Formula, System, Method, Remark, Result
MgO, "pair made of F replacing O and N replacing O, charge +1, spin 1/2, about C2 symmetry, nucleus: F with 6 Mg at 2.17 to 2.25 Å, part of the defect, 2.98 Å from the atom with the most spin", DFT-HSE06, -, net spin on the atom (in its Voronoi cell) -0.002 electrons; net p spin on the atom (in its PAW sphere) -0.001 electrons
AlN, "pair made of S replacing N and Zr replacing Al, minimum-energy configuration at every charge state", DFT-HSE06, not checked against measurements, change in formation energy at a hydrostatic volume change of -1.5% (charge 0) 443 meV; change in formation energy at a hydrostatic volume change of +1.5% (charge 0) -430 meV; change in formation energy at -2% biaxial strain in the (001) plane (charge 0) 934 meV; change in formation energy at +2% biaxial strain in the (001) plane (charge 0) -909 meV; change in formation energy at -1% strain under uniaxial stress along [100] in the most favourable orientation (charge 0) 161 meV; change in formation energy at +1% strain under uniaxial stress along [100] in the most favourable orientation (charge 0) -167 meV